r2SCAN+rVV10 run on amorphous SiO₂ surface bearing 4.1 OH groups per nm², reaction O-H* + Ru(EtCp)2 → O-Ru(EtCp)* + EtCpH (Ru(EtCp)2 = bis(ethylcyclopentadienyl)ruthenium) at a full inhibitor layer of bis(dimethylamino)dimethylsilane (bound by SiMe2(NMe2)2 + H* → SiC4H12N* + C2H7N; 2.1 per nm²), less one molecule per cell,, slab cell with a surface area of 1.45 nm² (remark: one patch of a glass that a learned potential made; the reference layer relaxed to a lower form; the slab has a lower form) finished: q_Bader of the reacting O atom at the transition state = -1.56 e, q_Bader of the reacting H atom at the transition state = 0.21 e, q_Bader of the reacting Ru atom at the transition state = 0.79 e, q_Bader of the reacting C atom at the transition state = -0.12 e
r2SCAN+rVV10 run on amorphous Al₂O₃ surface bearing 7.2 OH groups per nm², reaction O-H* + MoCl5 → O-MoCl4* + HCl at a full inhibitor layer of hexanethiol (bound by HexSH + OH* → C6H13S* + H2O; 4.5 per nm²), less one molecule per cell,, slab cell with a surface area of 1.11 nm² (remark: one patch of a glass that a learned potential made; the slab has a lower form) finished: q_Bader of the reacting O atom at the transition state = -1.23 e, q_Bader of the reacting H atom at the transition state = 0.50 e, q_Bader of the reacting Mo atom at the transition state = 2.18 e, q_Bader of the reacting Cl atom at the transition state = -0.50 e
r2SCAN+rVV10 run on amorphous HfO₂ surface bearing 6.7 OH groups per nm², reaction Hf(NEtMe)4 → HfC12H32N4(H)* (in which the surface's O-H bond parts, with what it took from the surface in brackets; Hf(NEtMe)4 = tetrakis(ethylmethylamido)hafnium) at a full inhibitor layer of trimethoxy(propyl)silane (bound by Si(nPr)(OMe)3 + H* → SiC5H13O2* + CH4O; 2.5 per nm²), slab cell with a surface area of 1.19 nm² (remark: an unconfirmed saddle; one patch of a glass that a learned potential made) finished: q_Bader of the reacting O atom at the transition state = -1.32 e, q_Bader of the reacting H atom at the transition state = 0.55 e, q_Bader of the reacting Hf atom at the transition state = 2.46 e, q_Bader of the reacting N atom at the transition state = -1.17 e